We ran PET-OMat-S (machine-learned potential) on MoV4Ti (Cmmm) and found that its transverse speed of sound in a polycrystal is 2.047 km/s and its elastic Debye temperature is 284.6 K.

We ran DFT-PBEsol on W2CaSrO8 (P2) and found that its transverse speed of sound in a polycrystal is 2.389 km/s, its elastic Debye temperature is 336.3 K and its hole mass (harmonic mean over directions) is 2.105 m_e.

We ran PET-OMat-S (machine-learned potential) on PbSn3In2Fe6 (Imm2) (remark: not the ground state) and found that its transverse speed of sound in a polycrystal is 2.431 km/s and its elastic Debye temperature is 304.4 K.

We ran DFT-PBEsol on AlGa3O4 (C2) and found that its transverse speed of sound in a polycrystal is 3.337 km/s and its elastic Debye temperature is 467.5 K.

When Ga5Sb2AsSe3 (Pmm2) is calculated with DFT-r2SCAN, the transverse speed of sound in a polycrystal is 2.170 km/s and the elastic Debye temperature is 239.5 K.

When CoRuCu16 (C2/m) is calculated with MACE-MPA-0 (machine-learned potential), the transverse speed of sound in a polycrystal is 2.372 km/s and the elastic Debye temperature is 345.0 K.

When FeZrHf2 (Cmc2_1) is calculated with SevenNet-0 (machine-learned potential), the transverse speed of sound in a polycrystal is 1.102 km/s and the elastic Debye temperature is 138.3 K.

We ran DFT-r2SCAN on Pd3ScYMg (I4/mmm) and found that its transverse speed of sound in a polycrystal is 2.143 km/s and its elastic Debye temperature is 271.6 K.

When Ni3RhAg2Cu6 (I4mm) is calculated with SevenNet-0 (machine-learned potential), the transverse speed of sound in a polycrystal is 1.996 km/s and the elastic Debye temperature is 286.5 K.

We ran DFT-PBEsol on Co3Cu5 (R-3m) and found that its transverse speed of sound in a polycrystal is 2.865 km/s and its elastic Debye temperature is 429.7 K.

When Zn4SSePoTe (I-4) is calculated with PET-MAD-S 1.6 (machine-learned potential), the transverse speed of sound in a polycrystal is 2.088 km/s and the elastic Debye temperature is 236.2 K.

When Ga12Ni3Fe (Amm2) is calculated with MACE-MPA-0 (machine-learned potential), the transverse speed of sound in a polycrystal is 2.390 km/s and the elastic Debye temperature is 313.7 K.

When Al5NiFe4 (P4/mmm) is calculated with DFT-PBEsol, the transverse speed of sound in a polycrystal is 4.242 km/s and the elastic Debye temperature is 621.2 K.

We ran MEAM (force field) on Ni3CoMn4 (Fmm2) (remark: not the ground state) and found that its transverse speed of sound in a polycrystal is 2.717 km/s and its elastic Debye temperature is 400.2 K.

When Ge2Mg2SeS2Te (Cm) is calculated with PET-MAD-S 1.6 (machine-learned potential), the transverse speed of sound in a polycrystal is 2.607 km/s and the elastic Debye temperature is 306.4 K.

We ran DFT-PBEsol on Pt4Sr3BaTe4 (C2/m) and found that its transverse speed of sound in a polycrystal is 1.764 km/s and its elastic Debye temperature is 197.6 K.

When Ag12Sr2Ba (Fmmm) is calculated with MACE-MPA-0 (machine-learned potential), the transverse speed of sound in a polycrystal is 1.146 km/s and the elastic Debye temperature is 132.2 K.

We ran PET-OMat-S (machine-learned potential) on Mn2VZrHf2Si4 (Cm) and found that its transverse speed of sound in a polycrystal is 3.373 km/s and its elastic Debye temperature is 449.3 K.

When CdHg5Te6 (P31m) is calculated with DFT-PBEsol, the transverse speed of sound in a polycrystal is 1.342 km/s and the elastic Debye temperature is 138.0 K.

When AgCuNaPS4 (I-4) is calculated with PET-OMat-S (machine-learned potential), the transverse speed of sound in a polycrystal is 2.430 km/s and the elastic Debye temperature is 294.2 K.

When Mg2KCsSbAs (Imm2) is calculated with DFT-r2SCAN, the transverse speed of sound in a polycrystal is 1.865 km/s and the elastic Debye temperature is 192.7 K.

We ran PET-OMAD-S (machine-learned potential) on HgCd5S3TeSe2 (Cm) and found that its transverse speed of sound in a polycrystal is 1.610 km/s and its elastic Debye temperature is 179.3 K.

When ordered NaSe0.5S0.5 (P6_3mc) is calculated with DFT (LDA), the transverse speed of sound in a polycrystal is 2.196 km/s and the elastic Debye temperature is 260.5 K.

We ran PET-OMAD-S (machine-learned potential) on VNbTa2Zr4Ge4 (C2/m) and found that its transverse speed of sound in a polycrystal is 2.615 km/s and its elastic Debye temperature is 333.6 K.